antifluorite Li2Te: calculated and measured properties

Lattice constant a. Calculations give 6.487 Å with PBE0, 6.506 Å with optB88-vdW, 6.344 Å with DFT (LDA), 6.487 Å with r²SCAN+D4, 6.481 Å with r²SCAN+rVV10, 6.5 Å with DFT-r2SCAN, 6.443 Å with HSEsol, 6.287 Å with HSE06+D3, 6.474 Å with DFT-HSE06, 6.441 Å with r²SCAN+D3, 6.597 Å with revPBE, 6.629 Å with vdW-DF2, 6.494 Å with r²SCAN0 and 6.447 Å with DFT-PBEsol. Experiment gives 6.51 Å (cF12) and 6.5 Å (fluorite, X-ray diffraction).

Cohesive energy. Calculations give 3.09 eV/atom with r²SCAN+rVV10, 3.112 eV/atom with AFQMC on cohesion (with the RPA's size correction), 3.12 eV/atom with AFQMC, on the r²SCAN structure, 3.11 eV/atom with diffusion Monte Carlo, on the r²SCAN structure, 2.91 eV/atom with RPA, on the r²SCAN structure, 3.1 eV/atom with diffusion Monte Carlo on cohesion (with LDA's fixed nodes) and 3 eV/atom with DFT-r2SCAN. Experiment gives 2.97 eV per atom (heats of formation).

Density. Calculations give 3.506 g/cm³ with DFT-PBEsol, 3.43 g/cm³ with optB86b-vdW, 3.45 g/cm³ with DFT-HSE06, 3.398 g/cm³ with DFT-PBE, 3.45 g/cm³ with r²SCAN+rVV10 and 3.4 g/cm³ with DFT-r2SCAN. Measurements give 3.39 g/cm³ (fluorite, X-ray).